Calculated properties

a single Al adatom at a B step (with a triangular microfacet) of Pt(111) / r²SCAN+rVV10 (remark: this method missed its lab check on metal adatoms; the slab's magnetism may be an artefact) / adsorption energy at the step foot, relative to the free atom (negative = bound) -6.043 eV
tantalum trialuminide (I4/mmm), D022 structure, under a constant hydrostatic pressure of 8 GPa, in tension along [100], other stresses relaxed, stress and strain counted from the hydrostatic state / r2SCAN / ρv² of the slowest elastic wave at 10% elongation 57.8 GPa / ρv² of the slowest elastic wave at 12.5% elongation 37.9 GPa
3-atom Co nanocluster on the CH3-capped Si(111) surface, one CH3 per top Si atom, unreacted with the surface / PBEsol (remark: the same calculation in r2SCAN+rVV10 missed its lab check; may include a change of the surface itself; an atom lies within the surface; the lowest form lies wholly beneath the top layer; the two forms lie at unlike depths, so it's no preference of shape; the flat form isn't level) / E(heaped or upright) − E(flat-lying) 3.54 eV
W vacancy near the amorphous Al2O3/monolayer WSe2 interface, 3.2 Å into the monolayer WSe2 from interface 2, at a site bonded to 6 Se / r²SCAN+rVV10 (remark: one site in one model; one charge is only metastable; the same calculation in HSE06 missed its lab check) / (+1/0) charge transition level above the VBM of monolayer WSe2 -0.27 eV
lithium fluoride (Fm-3m), in tension along [110], other stresses relaxed / r2SCAN (remark: past the first instability in r2SCAN) / true tensile stress at 15% strain 12.8 GPa / true tensile stress at 17.5% strain 13.7 GPa / true tensile stress at 20% strain 14.2 GPa / true tensile stress at 22.5% strain 14.6 GPa / true tensile stress at 25% strain 14.8 GPa / true tensile stress at 27.5% strain 14.8 GPa
fragmentation of surface-bound AlCp(N(CH3)2)2 into Al(N(CH3)2)2 and cyclopentadienyl adsorbates on the aluminum/ruthenium-terminated (110) facet of RuAl / harmonic transition-state theory on rev-vdW-DF2 (remark: this method missed its lab check on barriers) / lg(k_rev/s⁻¹) at 300 °C, site-normalised, unit coverages 7.3 / log10 of the reaction probability per incident gas molecule at 300 °C 0.0
zinc oxide, complex formed by hydrogen at an interstitial site and a silicon-for-zinc substitution, net spin 1 μB at charge +2 and 0 μB at charge +1 / HSE06 (remark: one charge is never the lowest (negative U); the pair isn't bound at some charges) / charge-state transition level (+1/+2) referenced to the VBM 1.11 eV / charge-state transition level (+1/+2) under the CBM 1.44 eV
gaseous HOI, name: hypoiodous acid / binary-encounter-Bethe (BEB) theory on Hartree-Fock orbitals with an ωB97M-V threshold (remark: this method missed its lab check) / maximum total electron ionization cross section σ_max 6.73 Å²
gaseous AlCl2(OSiMe3), name: dichloro(trimethylsiloxo)aluminium / binary-encounter-Bethe (BEB) theory on G0W0 levels//ωB97X-D3(BJ) (remark: not checked against measurements) / electron-impact total ionization cross section (TICS) at 100 eV 22.4 Å² / electron-impact total ionization cross section (TICS) at 200 eV 17.5 Å² / electron-impact total ionization cross section (TICS) at 500 eV 10.1 Å² / electron-impact total ionization cross section (TICS) at 1000 eV 6.06 Å²
polar orthorhombic (Pca21) HfO2 with Sc on 6.25% of the cation sites and compensating vacancies on 1.56% of the O sites, (111) film at 0% biaxial strain, one quasi-random Hf30Sc2O63 cell, uniform polarization reversal with the polar and spacer layers swapping roles / PBEsol (remark: the same calculation in r2SCAN+rVV10 missed its lab check; real films switch at far lower fields) / intrinsic coercive field for forward switching, from the steepest slope of the energy path 15.2 MV/cm / backward-switching intrinsic Ec, from the steepest gradient of the energy–polarization path 13.9 MV/cm
amorphous multicomponent oxide with In, Ga and Zn cations in a mole ratio of 10:1:1, O atom (neighbours In at 2.07 Å (which has 4 O), In at 2.14 Å (5 O), In at 2.17 Å (5 O); 2.42 Å from the defect) at an O vacancy (charge 0; the missing O was bonded to 4 In; nearest metals In at 1.8 Å, In at 2.0 Å, In at 2.4 Å, In at 2.7 Å and In at 3.9 Å), 1 eV broadening, energy scale calibrated to ZnO's measured peak / r²SCAN with a full core hole (remark: not checked against measurements; a learned potential made the glass) / O K-edge XAS peak cross-section (1st of 4 peaks) 0.92 Mb / σ_peak (O K-edge, 2nd of 4 peaks) 0.61 Mb / oxygen K-edge X-ray absorption cross section at peak 3 of 4 0.60 Mb / peak absorption cross section σ_peak at the oxygen K edge (4th peak out of 4) 0.62 Mb
monoclinic ZrO2 (P21/c), N on O's site next to Si on Zr's site, charge 0, spin 1/2, on the O site with 4 Zr at a mean 2.21 Å, about C1 symmetry, nucleus: N with 1 Si at 1.77 Å and 3 Zr at 2.42 to 2.86 Å, part of the defect and with the most spin / r²SCAN on HSE06 geometries (remark: this charge is never the stable one; in a test radical the isotropic part was over 25% off the all-electron value) / isotropic part of the nitrogen-14 hyperfine tensor 48.8 MHz / ¹⁴N dipolar HFCC A_dip (A∥ = A_iso + 2A_dip) 35.8 MHz